DFT results

r2SCAN gives the neutral Ni vacancy (V_Ni) in MnNi2 (I4_1/amd, No. 141) (Ni-rich) an E_f of 1.9 eV. r2SCAN predicts that the neutral N vacancy (V_N) in PrHf4N6 (Cmcm, No. 63) (N-rich) has an E_f of 4.2 eV. r2SCAN predicts that the neutral B vacancy (V_B) in magnesium metaborate (Pbcn, No. 60) (B-rich) has an E_f of 9.0 eV. r2SCAN+rVV10 predicts that the neutral Ag vacancy (V_Ag) in stephanite (Ag5SbS4) (Ag-rich) has an E_f of 0.5 eV. r2SCAN gives the neutral Al vacancy (V_Al) in Al5Sb3Te3 (Pmm2, No. 25) (Al-rich) an E_f of 2.3 eV. r2SCAN predicts that the neutral N vacancy (V_N) in YHfZr2N4 (R3m, No. 160) (N-rich) has an E_f of 3.6 eV. r2SCAN gives the neutral S vacancy (V_S) in Tl2Cu2Zr3S8 (C2/m, No. 12) (S-rich) an E_f of 3.3 eV. r2SCAN predicts that the neutral O vacancy (V_O) in NiCoO3 (R-3, No. 148) (O-rich) has an E_f of 2.9 eV. r2SCAN+rVV10 predicts that the neutral Ge vacancy (V_Ge) in ScGeTe3 (R-3, No. 148) (Ge-rich) has an E_f of 1.9 eV. r2SCAN predicts that a neutral O vacancy in Fe7Ti3O15 (Cc) (O-rich) has an E_f of 4.4 eV. r2SCAN+rVV10 predicts that the neutral Zn vacancy (V_Zn) in ordered ZnSnAs1.5P0.5 (C2, No. 5) (Zn-rich) has an E_f of 2.4 eV. r2SCAN gives the neutral Ta vacancy (V_Ta) in YTa3O9 (P2_1/m, No. 11) (Ta-rich) an E_f of 14.8 eV. HSE06 gives the neutral O vacancy (V_O) in double perovskite Ba2CaTeO6 (O-rich) an E_f of 3.8 eV. r2SCAN+rVV10 gives a neutral Ag vacancy in Ag2In2Se3S (C2) (Ag-rich) an E_f of 0.8 eV. PBEsol predicts that the neutral In vacancy (V_In) in Li2IrIn (F-43m, No. 216) (In-rich) has an E_f of 2.1 eV. r2SCAN predicts that a neutral Nd vacancy in Nd3IrSi2 (Pnma) (Nd-rich) has an E_f of 3.1 eV.